Calculated properties

- baddeleyite-type HfO2, pair made of lanthanum incorporated on the hafnium sublattice and a copper interstitial defect, charge +1, spin 1/2, about C1 symmetry, nucleus: Hf with 7 O at 2.06 to 2.21 Å and 1 Cu at 2.56 Å, 2.56 Å from the atom with the most spin: DFT-HSE06 (remark: hardly checked against measurements for such a metal; the isotropic part lacks core polarization) A_iso(¹⁷⁷Hf) -5.43 MHz, dipolar ¹⁷⁷Hf hyperfine coupling constant T (A∥ = a_iso + 2T) -0.30 MHz